Sc2AlInSe6 [No. 8] by r2SCAN+D3(BJ) (remark: doubtful: the cell and its end members may not have kept one structure) -> ΔH_mix relative to ScInSe3 (Cmc21) and ScAlSe3 (Cmc21) 8.351 meV per atom